DFT results

second transition state in the aqueous cleavage of the Ge-Ge bond of Ge(GeH3)3-GeH3 (a cluster model of germanium) by HF with H3O⁺, 3 further explicit waters, etchant at 1 mol/L, its parts already together, dissociative path; at this point: Ge-F forms and 2 H transfers by B3LYP-D4/C-PCM → Ge-Ge distance (bond to the leaving group) 3.253 Å, magnitude of the imaginary frequency 37 cm-1, Ge-F distance (forming bond) 3.144 Å, angle between the forming bond and the bond to the leaving group 141 degrees
intermediate in the aqueous oxidation of the Ge-Ge bond of GeH(GeH3)(OH)-GeH3 (a cluster model of germanium) by peracetic acid with HF, 3 further explicit waters, etchant at 1 mol/L, its parts already together, multistep oxidation; at this point: adduct by B3LYP-D4/C-PCM → Ge-Ge distance (bond to the leaving group) 2.441 Å